Simulation summary

| compound | symmetry | case | method | remark | magnetic moment per atom [μB/atom] | expt. |
|---|---|---|---|---|---|---|
| Sr₂FeCuO₄ | Amm2, no. 38 | 1 + 1 superlattice | WC | - | 0.5 | - |
| Co₂GaGe | Fm3̄m, no. 225 | - | BEEF-vdW | - | 0.3 | - |
| Ta₃FeNi | Cmmm, no. 65 | 1 + 1 superlattice | MS-PBEl | - | 0.3 | - |
| D03-ordered Fe₃Al | - | - | AM05 | - | 1.4 | saturation moment per atom = 1.3 μB |
| CdCoNiIn | F4̄3m, no. 216 | - | DFT-r2SCAN | not the ground state | 0.4 | - |
| CeAuSbBi | Pmm2 | - | DFT-PBEsol | - | 0.1 | - |
| TiAg | Pmma | - | HISS | - | 0.9 | - |
| MgFePt2 | Pmmm | - | DFT (LDA) | - | 0.9 | - |
| HfVSe₄ | P3̄m1, no. 164 | - | DFT-PBEsol | - | 0.2 | - |
| CoSi | Pmmn, no. 59 | - | DFT-HSE06 | - | 0.4 | - |
| CoNiPt₂ | Pmmm, no. 47 | 4 + 4 superlattice | DFT-PBEsol | - | 0.8 | - |
| Mn₂Ga₂Se₅ | - | atomically thin sheet, two layers, turned 180°, Se over a deeper Se | r²SCAN+rVV10 | - | 1.1 | - |
| Ni2Pd2Au | Pmmn | 2 + 2 superlattice | DFT-HSE06 | - | 0.4 | - |
| CrMnAsP | P2₁, no. 4 | 2 + 2 superlattice | DFT-HSE06 | doubtful: it relaxed to a cell whose proportions differ from the given one's by over 8% | 1.7 | - |
| BaSrFeRuO6 | F-43m | 1 + 1 superlattice | DFT-r2SCAN | not the ground state; doubtful: two programs disagree under PBEsol | 0.8 | - |
| Mg₂Cd₂CoCu₃ | P4/mmm, no. 123 | 2 + 2 superlattice | DFT-HSE06 | doubtful: differences from other cells or methods may come from unequal k-meshes, smearings or other settings | 0.2 | - |
| MnRhCoAl | F4̄3m, no. 216 | - | DFT-PBEsol | - | 1.0 | - |
| HfCrCu₆ | P4/mmm, no. 123 | 1 + 1 superlattice | vdW-DF-cx | - | 0.6 | - |
| Gd₂Ir₃Rh₃C₂ | R3̄m, no. 166 | 2 + 2 superlattice | DFT-r2SCAN | - | 1.4 | - |
| LaCoSiP | P4/nmm, no. 129 | - | BLYP | - | 0.1 | - |
| Mn₂Co₄SiGe | P4/mmm, no. 123 | 1 + 1 superlattice | mBEEF | - | 1.3 | - |
| FePtNi | P6̄m2, no. 187 | - | v2-sregTM | - | 1.3 | - |
| InCrFBrCl | Pmm2, no. 25 | 2 + 2 superlattice | DFT-HSE06 | - | 0.8 | - |
| MnCoSi | P6₃/mmc, no. 194 | - | DFT-r2SCAN | - | 1.3 | - |